{"formula": "CaLaPTe", "sg": "R3m", "xc": "SG4", "hole mass (harmonic mean over directions) [m_e]": 0.349, "shear modulus (Hill average) [GPa]": 32.76, "Young's modulus (Hill average) [GPa]": 82.01, "elastic constant C11 [GPa]": 99.96, "elastic constant C12 [GPa]": 30.36}
{"formula": "carbon tetrabromide", "sg": "I-42m", "xc": "SCAN+rVV10", "remark": "doubtful", "hole mass (harmonic mean over directions) [m_e]": 1.520}
{"formula": "SrBaNaO6At", "sg": "F-43m", "xc": "PBEsol", "remark": "doubtful", "hole mass (harmonic mean over directions) [m_e]": 1.444}
{"formula": "BaHOI", "sg": "P63mc", "xc": "LAK", "hole mass (harmonic mean over directions) [m_e]": 1.202}